Compound	Space group	System	Functional	Remark	E$_{vac}$ − E$_{VBM}$ [eV]	expt.
AgAsO$_3$ (10-11)	R-3	film thickness 12.4 Å	r2SCAN	-	6.61	-
InGa$_2$Sb$_3$ (indium gallium antimonide)	Cmc2$_1$	(010) facet, film thickness 11.4 Å	r²SCAN+D4+SOC	-	4.59	-
Ge3Si	P21/m	(001) surface, 13.0 Å film, hydrogen-capped	r²SCAN+rVV10	-	4.49	-
PtTeCl$_2$	-	neutral Te-on-Pt antisite defect in a sheet, 32 atoms per supercell	HISS	-	7.72	-
ordered InP$_{0.6}$Sb$_{0.4}$ (100)	C2	film thickness 9.7 Å	PBEsol	-	4.45	-
InGa$_2$N$_2$As (11-20)	P3m1	film thickness 3.6 Å	optB88-vdW	-	5.44	-
Sr$_6$S$_5$Se (010)	C2/m	film thickness 6.4 Å	r²SCAN+rVV10	-	3.84	-
Mg$_2$Pb$_2$SnS$_5$ (magnesium lead tin sulfide)	R-3m	(11-20) facet, film thickness 3.9 Å	HSE06	-	5.67	-
SrSnS2	P21/m	(010) surface, 10.4 Å film	vdW-DF2	-	4.24	-
ordered Ge$_{0.2}$Si$_{0.8}$ (001)	I4$_1$/amd	13.7 Å film with H-terminated surfaces	LAK	-	5.07	-
Cs$_3$BAs$_2$ (110)	C2/c	film thickness 20.2 Å	PBEsol	-	2.61	-
ordered CdS$_{0.6}$Se$_{0.4}$ (100)	Immm	film thickness 7.7 Å	PBEsol	-	5.13	-
KGaH$_2$ (potassium gallium hydride)	Cmcm	(001) facet, film thickness 9.0 Å	r2SCAN	-	2.99	-
Hf$_2$Ti$_2$SnS$_{10}$ (hafnium titanium tin sulfide)	-	Te incorporated on the S sublattice (next to 1 Sn and 2 Ti) in a sheet, site fraction 1/30	WC	-	6.15	-
FrTl$_2$Cl$_3$ (francium thallium chloride)	I4/mmm	(100) facet, film thickness 7.0 Å	PBEsol	-	5.23	-
MgPb$_3$S$_2$Se$_2$ (10-10)	R-3m	film thickness 4.7 Å	HSE06	-	5.24	-
Fr$_4$OCl$_2$ (100)	I4/mmm	film thickness 8.7 Å	r2SCAN	-	1.91	-
Mo3S5Te	Cm	sheet, 2 layers	r²SCAN+SOC	doubtful	4.62	-
Al2GaP2As	Imm2	(010) surface, 7.8 Å film	PBEsol	-	5.44	-
BiAs$_3$Se$_6$ (100)	P2$_1$/m	film thickness 21.9 Å	LDA	-	5.40	-
YMoN$_3$ (yttrium molybdenum nitride)	Ama2	(100) facet, film thickness 3.7 Å	PBEsol	-	4.37	-
K$_2$HOCl (010)	P2$_1$/m	film thickness 8.3 Å	HISS	-	6.57	-
Mg2Cd2ZnS5	Imm2	(100) surface, 6.0 Å film	r2SCAN	-	6.12	-
zinc selenide (ZnSe)	Pmmn	(010) facet, film thickness 12.3 Å	r2SCAN	-	5.87	ZnSe (F-43m): ionisation energy = 6.7 eV (approximate)
LaCoPoO$_6$ (11-20)	P312	film thickness 5.2 Å	PBEsol+SOC	-	5.87	-
gallium niobate (GaNbO$_4$)	Pnc2	(110) facet, film thickness 8.5 Å	TASK	-	8.54	-
sodium bifluoride (NaHF$_2$)	Pnnm	(001) facet, film thickness 5.2 Å	LDA	-	7.89	-
WMo$_2$S$_5$Te	Cm	two-dimensional structure, 1L nanosheet	HSE06+D3(BJ)	doubtful	5.59	-
Ge2Si5	C2/m	(100) surface, 15.7 Å film, hydrogen-capped	LDA	-	4.71	-
FrCdI$_3$ (francium cadmium iodide)	C2/m	(001) facet, film thickness 6.1 Å	PBEsol	-	5.95	-
Ga$_6$Se$_5$S	-	neutral vacancy on the Se sublattice (site 4 of 5) in a sheet, 36 atoms per supercell	r²SCAN+D3(BJ)-ATM	-	5.72	-
Ba$_4$SbTe$_2$Cl (100)	I4/mmm	film thickness 10.3 Å	N12	-	2.88	-